{"compound": "C8H14F3PS", "space_group": "P-1", "method": "r2SCAN+rVV10", "hole mass (at 4° from a) [m_e]": 3.8, "hole mass (at 4° from b) [m_e]": 14}
{"compound": "Zr5NiSb3", "space_group": "P63/mcm", "method": "r2SCAN", "states at the Fermi level per eV per atom of its element (Zr 4d)": 0.92, "states at the Fermi level per eV per atom of its element (Ni 3d)": 0.66, "states at the Fermi level per eV per atom of its element (Sb 5s)": 0.012, "states at the Fermi level per eV per atom of its element (Sb 5p)": 0.097}
{"compound": "Tb3Ga5O12", "space_group": "Ia-3d", "expt.": "density 7.13 g/cm³ (garnet, single crystal)", "method": "r2SCAN", "remark": "4f levels left out", "energy above hull [meV/atom]": 0.0, "density [g/cm³]": 7.26}
{"compound": "Sr2CeCu2Se5", "space_group": "C2/m", "method": "r2SCAN", "electron mass (along b) [m_e]": 8.2}
{"compound": "Bi6AtO12", "space_group": "R-3", "method": "r2SCAN+rVV10", "mean Bader basin volume (Bi) [Å³]": 18.8, "mean Bader basin volume (At) [Å³]": 13.3, "mean Bader basin volume (O) [Å³]": 14.7}
{"compound": "C11H12O2S2", "space_group": "P21", "method": "r2SCAN+rVV10", "hole mass (along b) [m_e]": 2.5, "hole mass (along a) [m_e]": 32}
{"compound": "RbPmMgBr6", "space_group": "P-31c", "method": "HSE06", "remark": "4f levels left out", "calculated least direct gap [eV]": 5.39}
{"compound": "Y2FePt9", "space_group": "P4/mmm", "method": "r2SCAN", "sizes of spin moments (with spin-orbit coupling, Fe) [μB]": 3.62, "net spin moment (with spin-orbit coupling) [μB per formula unit]": 5.01}
{"compound": "GaCr3S6", "space_group": "P3m1", "method": "r2SCAN", "magnetic moment [μB/atom]": 0.1}
{"compound": "ZnIn2SnF6", "space_group": "R-3", "method": "r2SCAN", "energy above hull [meV/atom]": 113, "cohesive energy [eV/atom]": 3.64, "density [g/cm³]": 5.47, "formation energy with spin-orbit coupling [eV/atom]": -2.157}
{"compound": "U2NpO6", "space_group": "P-3m1", "method": "r2SCAN+U", "nearest neighbours (Np–O) [Å]": 2.36, "nearest neighbours (U–O) [Å]": 2.36}
{"compound": "CuGaCr4Se8", "space_group": "F-43m", "method": "r2SCAN", "band centre from the Fermi level (filled shells, Cr 3d) [eV]": -2.30, "electrons per atom (filled shells, Se 4p)": 4.6, "band centre from the Fermi level (filled shells, Se 4p) [eV]": -3.18}
{"compound": "LaMn2GeC", "space_group": "Cmcm", "method": "r2SCAN", "elastic constant (C44) [GPa]": 52.2, "elastic constant (C55) [GPa]": 84.3, "elastic constant (C66) [GPa]": 66.3}
{"compound": "NaIO2F2", "space_group": "Cmcm", "method": "r2SCAN", "bulk over shear modulus": 2.28, "longitudinal sound speed [km/s]": 3.57, "transverse sound speed [km/s]": 1.88, "mean sound speed [km/s]": 2.10, "Debye temperature [K]": 251, "minimum lattice thermal conductivity [W/(m K)]": 0.66}
{"compound": "Pd8GaAl2", "space_group": "Immm", "method": "r2SCAN", "states at the Fermi level [per eV per atom]": 0.30}
{"compound": "FePt5Sb", "space_group": "P4/mmm", "method": "r2SCAN", "nearest neighbours (Pt–Sb) [Å]": 2.71, "nearest neighbours (Fe–Pt) [Å]": 2.74, "nearest neighbours (Pt–Pt) [Å]": 2.74}